Calculated properties

Compound, System, Method, Remark, Result
"bare α-quartz SiO2(0001), closed by siloxane bridges", "etch step (*O)4Si + HF(g) + NH3(g) → (*O)3SiF + *OH + NH3(g) (HF breaking the Si-O back bond, with NH3 as the proton's relay), 1.44 nm² slab model", r2SCAN+rVV10, the saddle covers only part of the step, change in outward dipole moment per cell from the initial surface to the transition state 0.65 e Å
"Si(100)-(2×1), with one F on each dimer atom", "etch step (*Si)SiF3 + Cl2(g) → *SiCl + SiClF3(g) (Cl2 breaking the last Si-Si back bond; once the site has reacted with 2 F2), 1.18 nm² cell", r2SCAN+rVV10, may include the relief of strain in an etched pit, "change in supercell dipole along the outward surface normal, from the pre-reaction surface to the post-reaction surface free of gaseous products 0.06 e Å"